Simulation summary

HSE06+D3(BJ) run on iron monosulfide (P4/nmm) finished: density of states within about 0.4 eV of the Fermi energy = 0.290 states/eV per atom
r2SCAN run on TaAl2W6Ti3 (Imm2) finished: density of states within about 0.4 eV of the Fermi energy = 0.751 states/eV per atom, highest Γ-point phonon frequency of the simulation cell = 344.8 cm^-1, mixing enthalpy with respect to Imm2 TaW2Ti and Imm2 AlW2Ti = 16.59 meV per atom
LDA run on In2Hf (P4/mmm) finished: density of states within about 0.4 eV of the Fermi energy = 0.696 states/eV per atom
PBEsol run on Au5Rh3Ti4 (C2/m) finished: density of states within about 0.4 eV of the Fermi energy = 1.013 states/eV per atom, VRH shear modulus G = 64.89 GPa, Young's modulus (Voigt–Reuss–Hill average) = 174.7 GPa, highest Γ-point phonon frequency of the simulation cell = 260.5 cm^-1, mixing enthalpy with respect to Cmmm TiRh2 and Cmmm TiAu2 = -18.86 meV per atom, Voigt-Reuss-Hill Poisson ratio ν_VRH = 0.346
r²SCAN+rVV10 run on Al8As3N5 (I-4m2) finished: density of states within about 0.4 eV of the Fermi energy = 0.146 states/eV per atom
OFR2 run on Co2PtNi5 (I4/mmm) finished: density of states within about 0.4 eV of the Fermi energy = 1.217 states/eV per atom, near-EF spin polarization = -69.41 %, largest local magnetic moment (spin contribution) = 1.773 Bohr magnetons
r²SCAN+rVV10 run on Mo2WO8 (P-3m1), -1.5% biaxial strain in the (0001) plane finished: density of states within about 0.4 eV of the Fermi energy = 0.256 states/eV per atom, ΔE vs. the undeformed cell = 3.145 meV per atom, average in-plane stress (σxx + σyy)/2 (tensile > 0) = -2.219 GPa
r2SCAN run on WScMg2S5O (P1) finished: density of states within about 0.4 eV of the Fermi energy = 0.292 states/eV per atom, highest Γ-point phonon frequency of the simulation cell = 622.8 cm^-1, mixing enthalpy with respect to R3 Mg2ScWO6 and R3 Mg2ScWS6 = 54.60 meV per atom
PBEsol run on Pt4Mo (I4/m) finished: density of states within about 0.4 eV of the Fermi energy = 0.885 states/eV per atom, highest Γ-point phonon frequency of the simulation cell = 209.5 cm^-1
r²SCAN+SOC run on MoZr5C2N4 (P-6m2) finished: density of states within about 0.4 eV of the Fermi energy = 0.338 states/eV per atom
WC run on BaSrLa2Pt8 (Immm) finished: density of states within about 0.4 eV of the Fermi energy = 0.636 states/eV per atom
PBEsol run on ZnFeOsTa (Imm2) finished: density of states within about 0.4 eV of the Fermi energy = 0.841 states/eV per atom, near-EF spin polarization = -45.53 %, highest Γ-point phonon frequency of the simulation cell = 239.2 cm^-1, largest local magnetic moment (spin contribution) = 0.773 Bohr magnetons
r2SCAN run on TiCrSe2 (P-31m) (remark: doubtful: it relaxed to a cell whose proportions differ from the given one's by over 8%) finished: density of states within about 0.4 eV of the Fermi energy = 0.628 states/eV per atom, near-EF spin polarization = 52.26 %, largest local magnetic moment (spin contribution) = 3.914 Bohr magnetons
LDA run on AuAg2Pd6Mg3 (C2/m) finished: density of states within about 0.4 eV of the Fermi energy = 0.409 states/eV per atom
OFR2 run on SnInCu10 (C2/m), -1.6% biaxial strain in the (010) plane finished: density of states within about 0.4 eV of the Fermi energy = 0.281 states/eV per atom
r2SCAN run on GaAlY6CN (F-43m) finished: density of states within about 0.4 eV of the Fermi energy = 0.286 states/eV per atom, highest Γ-point phonon frequency of the simulation cell = 491.7 cm^-1, mixing enthalpy with respect to Fm-3m Y6AlGaN2 and Fm-3m Y6AlGaC2 = -12.07 meV per atom
r²SCAN+SOC run on Pb2Mn (I4/mcm) (remark: not the ground state) finished: density of states within about 0.4 eV of the Fermi energy = 0.585 states/eV per atom, largest local magnetic moment (spin contribution) = 4.067 Bohr magnetons, maximum absolute local orbital moment = 0.047 Bohr magnetons
HSE06 run on Nb2Ni (C2/m) finished: density of states within about 0.4 eV of the Fermi energy = 0.626 states/eV per atom
r²SCAN+D3(BJ) run on V3HfS3Se5 (Pm) finished: density of states within about 0.4 eV of the Fermi energy = 0.445 states/eV per atom, near-EF spin polarization = 74.94 %, largest local magnetic moment (spin contribution) = 1.351 Bohr magnetons
PBEsol run on Zn3Ir6Mo2Cr (Cmmm) finished: density of states within about 0.4 eV of the Fermi energy = 0.586 states/eV per atom
WC run on Sn2Au2LaBa (C2/m) finished: density of states within about 0.4 eV of the Fermi energy = 0.432 states/eV per atom
BEEF-vdW run on W7Cr2V3 (Immm) finished: density of states within about 0.4 eV of the Fermi energy = 0.544 states/eV per atom, mixing enthalpy with respect to Fm-3m VW3 and Fm-3m VCr3 = 33.05 meV per atom
v2-sregTM run on GaIn5S8 (I-4), +2% uniaxial strain along [110], other dimensions held finished: density of states within about 0.4 eV of the Fermi energy = 0.265 states/eV per atom
r²SCAN+D3(BJ) run on YScCu2Si2 (Imm2) finished: density of states within about 0.4 eV of the Fermi energy = 0.393 states/eV per atom